DFT results

Q: What does transition-state theory with Eckart tunneling on PBE0-D3(BJ)//ωB97X-D3(BJ) give for the gas-phase protolysis NbCp(CO)4 + HCOOH → Nb(HCOO)(CO)4 + CpH (remark: the same calculation in ωB97M-V missed its lab check on rates)?
A: The log10 of the high-pressure-limit rate constant (cm³ molecule⁻¹ s⁻¹) at 100 °C is -34.6, the log10 of the high-pressure-limit rate constant (cm³ molecule⁻¹ s⁻¹) at 200 °C is -30.6, the log10 of the high-pressure-limit rate constant (cm³ molecule⁻¹ s⁻¹) at 300 °C is -27.9 and the log10 of the high-pressure-limit rate constant (cm³ molecule⁻¹ s⁻¹) at 400 °C is -25.9.

Q: What does transition-state theory with Eckart tunneling on PBE0-D3(BJ)//ωB97X-D3(BJ) give for the vapor-phase ligand metathesis of HfF4 with SnCl4 giving HfClF3 and SnCl3F (remark: not checked against measurements; overstated, as the saddle lies below the reactants)?
A: The log10 of the high-pressure-limit rate constant (cm³ molecule⁻¹ s⁻¹) at 100 °C is -16.0, the log10 of the high-pressure-limit rate constant (cm³ molecule⁻¹ s⁻¹) at 200 °C is -14.5, the log10 of the high-pressure-limit rate constant (cm³ molecule⁻¹ s⁻¹) at 300 °C is -14.1 and the log10 of the high-pressure-limit rate constant (cm³ molecule⁻¹ s⁻¹) at 400 °C is -14.1.